Calculated properties

1. ScCuO₂, (112̄0)-cut slab, approximately 10 Å thick, with Al on the outermost Sc sites: r²SCAN valence band maximum below the vacuum level 5.2 eV
2. Cu₂Ti₃CrS₈ [R3̄m, rhombohedral], nitrogen dopant on a sulfur site (next to 1 Cu and 3 Ti), 1 out of 16: r2SCAN+rVV10 (remark: not the ground state) substitutional energy 0.8 eV